Computed values

Dy3Cu4Ge4 [Immm]
functional: r2SCAN meta-GGA
absorption of a small sphere in water (400 to 700 nm): 12 μm²/μm³
absorption of a small sphere in water (700 to 1350 nm): 5.1 μm²/μm³

CdZrBr6 [P-31c, #163]
functional: r²SCAN+rVV10
distance to the next valence band: 0.00 eV

Ba2LaBiO6 [P21/c]
functional: r2SCAN meta-GGA
elastic constant (C44): 41.3 GPa
elastic constant (C55): 42.4 GPa
elastic constant (C66): 59.8 GPa
elastic constant (C15): -4.1 GPa
elastic constant (C25): 5.0 GPa
elastic constant (C35): -1.5 GPa

Ni12Pt3Al [P4/mmm, #123]
functional: r2SCAN meta-GGA
plasma frequency: 4.67 eV
rms Fermi velocity: 2.97 ×10⁵ m/s
resistivity times mean free path: 9.59 ×10⁻¹⁶ Ω m²
lowest plasma frequency: 4.10 eV
highest plasma frequency: 4.92 eV
resistivity times mean free path along best axis: 8.24 ×10⁻¹⁶ Ω m²

BaNdAgS3 [Cmcm, #63]
functional: r²SCAN+rVV10 shifted to the HSE06 gap
remark: 4f levels left out
computed onset above band gap: 0.44 eV
onset of direct absorption at 10 per μm: 3.83 eV
direct absorption at 589 nm: 0.00 per μm
efficiency of an ideal solar cell 0.5 μm thick by direct absorption: 5.0 %

Y5Ni2Al3 [Cmcm, #63]
functional: r2SCAN meta-GGA
nearest neighbours (Ni–Al): 2.40 Å
nearest neighbours (Y–Ni): 2.73 Å
nearest neighbours (Y–Al): 3.07 Å

CsPrCdTe3 [Cmcm, #63]
functional: r²SCAN+rVV10
distance to the next valence band: 0.05 eV

Zr4MnNi [I422, #97]
functional: r2SCAN meta-GGA
formation energy: -0.14 eV/atom

Ca8Cu2Au [Cm, #8]
functional: r2SCAN meta-GGA
nearest neighbours (Ca–Cu): 2.92 Å
nearest neighbours (Ca–Au): 3.05 Å

Nb3Mo5 [Im-3m, #229]
functional: r2SCAN meta-GGA
absorption of a small sphere in water (400 to 700 nm): 11 μm²/μm³
absorption of a small sphere in water (700 to 1350 nm): 3.8 μm²/μm³

Rh2SnS3 [P-3m1, #164]
functional: r2SCAN meta-GGA
mean Bader charge (Rh): 0.27 e
mean Bader charge (Sn): 1.09 e
mean Bader charge (S): -0.54 e

Sr4SbAs [P4/mmm, #123], 121Sb Mössbauer spectroscopy
functional: r²SCAN+rVV10
isomer shift against InSb (Sb): 1.54 mm/s
quadrupole coupling (Sb): -0.09 mm/s
field gradient Vzz (Sb): 0.21 ×10²¹ V/m²
field gradient's asymmetry (Sb): 0.00

LaAu2Zn3 [P6/mmm, #191]
functional: r2SCAN meta-GGA
quadrupole coupling size (Zn): 10.7 MHz
highest NQR line (Zn): 3.00 MHz

C10H22Cl2CuN2O8S2 [P-1, #2]
functional: r²SCAN+rVV10 shifted to the HSE06 gap
refractive index at 589 nm (at 24° from b): 1.66
refractive index at 589 nm (at 45° from a): 1.74
refractive index at 589 nm (at 26° from c): 1.76

Zr2NbAl [Cmcm, #63]
functional: r2SCAN meta-GGA
formation energy: -0.25 eV/atom

C14H16AuS6 [P-1]
functional: r²SCAN+rVV10
remark: metallic, and in good metals electrons carry most of the heat
bulk over shear modulus: 1.93
longitudinal sound speed: 3.27 km/s
transverse sound speed: 1.81 km/s
mean sound speed: 2.01 km/s
Debye temperature: 268 K
minimum lattice thermal conductivity: 0.76 W/(m K)